Computed values

At the MACE-MPA-0 (machine-learned potential) level, Rh2CaBa3O8 (space group #164) (remark: without LO-TO splitting) shows a highest zone-center phonon of 658 cm⁻¹.
According to r2SCAN, Cu2YAs2 (space group #164) has a density of states within about 0.2 eV of the Fermi level of 0.448 states/eV per atom.
At the PBEsol level, MgAu4Ca5 (space group #123) (-2.4% uniaxial strain parallel to [001]) (remark: doubtful) shows a density of states within about 0.2 eV of the Fermi level of 0.656 states/eV per atom and an energy relative to the unstrained cell of 1.764 meV/atom.
According to LDA, Al4CuRu (space group #123) (+2.25% equibiaxial strain in (001)) has a volume of 16.2 Å³ per atom.
At the LDA (VWN) level, AlPGeS (space group P3m1) (on the lattice of AlPSiS) shows a calculated smallest direct gap of 1.907 eV.
At the HSE06 level, FePt2Ni (space group P4/mmm) (-0.75% biaxial strain in the (001) plane) shows a density of states within about 0.2 eV of the Fermi level of 0.270 states/eV per atom, a spin polarisation near the Fermi level of -35.69 % and a largest spin moment on one atom of 3.729 μB.
At the r2SCAN level, CoMoW2 (space group #166) shows a density of states within about 0.2 eV of the Fermi level of 0.738 states/eV per atom, a mean Fermi velocity of 4.946 10⁵ m/s, a spin polarisation near the Fermi level of 1.27 % and a largest spin moment on one atom of 1.651 μB.
At the LDA level, CsTlIn2ICl3 (space group Cm) (remark: doubtful: it includes the strain energy of another functional's geometry) shows an energy relative to the Pm order of -16.47 meV/atom.
According to SCAN, Mn2FeZnC (space group P4/mmm) (remark: doubtful) has a formation energy of -0.06 eV per atom.
According to SOGGA, stannite copper cadmium germanium selenide (ε_biax = -4.5% in the (100) plane, all other strains zero) has an energy relative to the unstrained cell of 46.21 meV/atom and a mean in-plane stress, positive in tension of -7.940 GPa.
At the PET-OMat-S (machine-learned potential) level, SrCaFeN2 (space group C2/m) (-2.25% uniaxial strain along [100]) shows a volume of 17.3 Å³ per atom.
According to PBEsol, TiNb2SiC4 (space group #156) has a bulk modulus of 188 GPa.
At the HSE06 level, GdCsO2 (space group #194) (+1.5% equibiaxial strain in (0001)) shows a magnetic moment of 1.75 μB per atom.
According to PBEsol, ZnPb3SeTe3 (space group #156) has a volume of 37.7 Å³ per atom.
According to evGW0@r²SCAN, silver gallium sulfide (AgGaS2) (space group #166) (+2.25% [11-20]/[1-100] shear strain) has a calculated band gap of 1.79 eV. As measured, unstrained AgGaS2 (chalcopyrite, I-42d) has a band gap of 2.68 eV.
At the r²SCAN+D3(BJ) level, PtSn2HfS8 (space group #10) shows a density of 5.432 g/cm³, a mean distance to the nearest neighbour of 2.465 Å, a lattice constant a of 5.887 Å, a lattice constant b of 7.158 Å, a lattice constant c of 6.293 Å and a β of the conventional cell of 90.30 °.